Computed values

## uncovered (0001) face of ruthenium, band of the scissor of CH2 bonded to C and Zn (one mode per cell) at the reacting site after the step ZnEt2 → ZnEt* + Et*, cell area 1.0 nm²
rev-vdW-DF2 results
remark: such values missed their lab check in r2SCAN+rVV10; the product may have lower forms
harm. freq.: 1396 1/cm